Computed values

Crystal; Functional; Remark; Result
non-crystalline Sn–In–W–Zn–O (23.2 at.% Sn, 6.1 at.% In, 2.7 at.% W, 2 at.% Zn and 65.9 at.% O); r2SCAN with HSE06's shift; a learned potential made the glass; "calculated optical band gap Eg from the Tauc plot 2.70 eV; refractive index at 633 nm 2.086"
non-crystalline SiN0.124 (density 2.271 g/cm³); r2SCAN+rVV10; a learned potential made the glass; "Young's modulus 114 GPa; average bond distance 2.279 angstrom; formation energy per atom 0.0946 eV atom⁻¹; hydrostatic pressure -2.8 GPa"